Q: What does DFT-r2SCAN give for H_i-O_i in quartz (SiO2) [P3221] (charge -1, atom: O with 1 H at 0.96 Å and 1 Si at 1.68 Å, part of the defect)?
A: The QTAIM atomic charge of O in the ground state is -1.43 e and the O Bader charge variation ΔQ with respect to the perfect lattice is 0.19 e.